DFT results

## GeMo (P2$_1$3, cubic)
GGA-PBEsol results
theoretical density: 9.269 g cm⁻³
nearest-neighbor distance averaged over all atoms: 2.484 Å
unit-cell edge length a: 4.943 Å
average of the 13 shortest interatomic distances from the Mo site: 2.828 Å